Simulation summary

monoclinic ordered Zr0.5Ti0.5MoC2 (space group No. 12), (010) facet, 7.7 Å thick film | r²SCAN (remark: doubtful: it includes the strain energy of another functional's geometry) | surface energy γ 3.01 J/m2
tetragonal Cs2I4Te (space group No. 139), (101) facet, 6.4 Å thick film | r2SCAN+D3(BJ)-ATM | surface energy γ 0.11 J/m2
Mg2Pd4In3 (space group P-3m1), (11-20) surface, 6.8 Å film | vdW-DF2 (remark: doubtful: it includes the strain energy of another functional's geometry) | surface energy γ 0.40 J/m2
tetragonal ordered Cd0.25Zn0.75O (space group No. 121), (100) facet, 9.4 Å thick film | SevenNet-l3i5 (machine-learned potential) | surface energy γ 1.65 J/m2
tetragonal As2BaIrNi (space group No. 119), (100) facet, 8.0 Å thick film | r²SCAN | surface energy γ 0.62 J/m2
tetragonal CeNi2P2 (space group No. 139), (100) facet, 3.9 Å thick film | PBEsol | surface energy γ 1.74 J/m2
tetragonal Al3RhRu2 (space group No. 123), (110) facet, 4.2 Å thick film | r²SCAN | surface energy γ 2.50 J/m2
tetragonal Mg4NiRh (space group No. 123), (110) facet, 6.6 Å thick film | HSE06 (remark: doubtful: it includes the strain energy of another functional's geometry) | surface energy γ 1.27 J/m2
tetragonal AuZr3 (space group No. 123), (110) facet, 9.0 Å thick film | HSE06 (remark: doubtful: it includes the strain energy of another functional's geometry) | surface energy γ 1.70 J/m2
trigonal ordered Ba0.5Sr0.5 (space group No. 164), (10-10) facet, 7.4 Å thick film | WC (remark: doubtful: it includes the strain energy of another functional's geometry) | surface energy γ 0.36 J/m2
orthorhombic Ge2IrPd (space group No. 31), (010) facet, 11.1 Å thick film | HSE06 (remark: doubtful: it includes the strain energy of another functional's geometry) | surface energy γ 2.04 J/m2
Mg3N2 (space group P63/mmc), (10-10) surface, 9.0 Å film | PBEsol | surface energy γ 1.36 J/m2